When B2 ruthenium aluminide is calculated with optB86b-vdW, the DOS near E_F (about ±0.4 eV) is 0.765 states/eV per atom.
We ran PBE0@PBE on a film, in (111) orientation, of magnesium germanide (Mg2Ge) (thickness ≈ 11 Å, Be substituted for the outermost Mg) and found that its ionization potential (IP) is 5.44 eV.